Calculated properties

barium diselenide (I4/mmm) | MACE-MPA-0+D3(BJ) (machine-learned potential) (remark: without LO-TO splitting) | highest Γ-point phonon frequency 293 cm^-1
tetranickel nitride (P-43m) | GGA-PBEsol | volume 10.3 Å^3/atom
MnFe6Co (P4/mmm), -0.5% biaxial strain in the (001) plane | GGA-PBEsol | mean density of states in a window of roughly ±0.2 eV centred on E_F 0.927 states/eV per atom | spin polarization near the Fermi level 28.11 % | maximum site-projected spin moment 2.276 μ_B
ScGaN2 (P3m1) | GGA-PBEsol | minimum optical phonon frequency ω_min at the Γ point (imaginary modes negative) 146.0 cm^-1
O5 Sn1 W1 (I4mm), under 3 GPa | HSE06@PBE | calculated minimum vertical band gap 4.277 eV
O8 Ti3 W1 (P2/m) | PET-MAD-S 1.6 (machine-learned potential) (remark: without LO-TO splitting) | highest Γ-point phonon frequency 731 cm^-1
Nb1 O4 V1 (Pc), ε_biax = -0.8% in the (001) plane | GGA-PBEsol | calculated bandgap 0.00 eV
aluminium selenide (P-3m1) | DFT-LDA (remark: doubtful: the gap is so narrow that the bands may be inverted) | m_e* 0.25 m_0
Ag2 Mn3 O8 V1 (P31c) | PBE+U | unit-cell edge length a 6.311 Å | c 9.857 Å
HfMo2Si2 (I4/mmm) | GGA-PBE (remark: without LO-TO splitting) | highest Γ-point phonon frequency 521 cm^-1
Ag1 Al3 Ni1 (P3m1), +3.6% biaxial strain parallel to (0001), zero out-of-plane strain | PET-OMAD-S (machine-learned potential) | strain energy E_s 30.51 meV per atom | mean in-plane stress σ_∥ (positive = tensile) 8.089 GPa
K2 Nb1 O6 Ta1 (Pm), ε_biax = -0.75% in the (001) plane | r2SCAN meta-GGA | calculated minimum vertical band gap 3.080 eV